Computed values

* monoclinic PtHf2Se3Te3 (space group Cm), -0.8% uniaxial strain along [100]: r2SCAN+D3(BJ) volume per atom 26.6 Å^3/atom
* orthorhombic ZnMg3CsPAs2 (space group Pmm2): r2SCAN formation energy from the elements -0.73 eV per atom
* triclinic Ga2AuAgTe8 (space group P-1): r2SCAN volume per atom 27.7 Å^3/atom
* monoclinic ordered LaTa0.5Nb0.5O4 (space group C2), -1.6% biaxial strain in the (100) plane: r2SCAN volume per atom 13.6 Å^3/atom
* orthorhombic Ni2Se3 (space group Cmcm): r2SCAN (remark: doubtful: it includes the strain energy of another functional's geometry) formation energy from the elements -0.27 eV per atom
* tetragonal CuNi6Mn (space group P4/mmm): MACE-MPA-0 (machine-learned potential) formation energy from the elements -0.04 eV per atom
* orthorhombic NbTaSbO7F (space group Amm2): r2SCAN a-axis length 3.823 Å, lattice parameter b 6.446 Å, cell length c 10.72 Å, mass density 6.619 g/cc, average nearest-neighbor distance 1.961 Å
* rhombohedral Al2In4P3Sb2As (space group R3): vdW-DF2 volume per atom 30.0 Å^3/atom